Compound, Space group, Case, Functional, Remark, Result
layered LiCrO2, R-3m, -0.8% uniaxial strain along [0001], r²SCAN, not the ground state, CBM effective mass 1.17 m_0
C4H10N2S4, P2_1/c, -, LDA, -, orientationally averaged effective hole mass (harmonic average) 1.307 m_0
VCu6In intermetallic, P4/mmm, -, optB88-vdW, not the ground state, net spin moment 0.25 μB per atom
magnesium indium sulfide MgIn2S4, R-3m, -, HSEsol, -, calculated bandgap energy 1.98 eV
Ge6H12N3OP, R3m, -, r2SCAN+rVV10, -, orientationally averaged effective hole mass (harmonic average) 4.094 m_0
Ba4Zn3Al, Pmm2, -, r²SCAN, -, calculated bandgap energy 0.00 eV
Ti5W2 intermetallic, I4/mmm, -, PET-OMat-S (machine-learned potential), -, formation enthalpy 0.04 eV atom⁻¹
NbWFe2Co8, P-4m2, +1.5% biaxial strain in the (100) plane, PBEsol, -, V/N 11.6 Å^3/atom